Simulation summary

compound & system & functional & remark & result \\
\hline
α-cristobalite SiO$_{2}$(101) with a single-silanol surface concentration of 4.9 × 10¹⁴ cm⁻² & reaction O-Si(SiCl3)Cl2* + H2O → O-SiCl2(OH)* + SiHCl3 (co-reactant's ligand exchange; following O-H* + Si2Cl6 → O-Si(SiCl3)Cl2* + HCl; the grafted Si is bonded to one O of the surface; SiCl3 = trichlorosilyl), 1.63 nm² cell & r2SCAN+rVV10 & other bonds change too & position of the slab's highest filled level on the vacuum scale following the reaction and release of any volatile product -7.74 eV; vacuum-referenced LUMO level of the slab after the step and desorption of any gaseous product -1.18 eV; difference in surface-normal dipole per cell, reacted surface without any gaseous product minus the step's starting surface (positive towards the vacuum) 0.43 e Å \\
the aqueous equilibrium [Ce(H2O)8]³⁺ + C5H7NO4²⁻ ⇌ [Ce(C5H7NO4)(H2O)5]⁺ + 3 H2O & ligand, in any protonation state: L-glutamate & ωB97M-V/SMD//B3LYP-D4 with no outer waters & this method missed its lab check; the method's mean absolute error on like measurements is 9.3 log units & log K for binding at 25 °C 18.4; standard reaction Gibbs energy at 25 °C -104.7 kJ/mol \\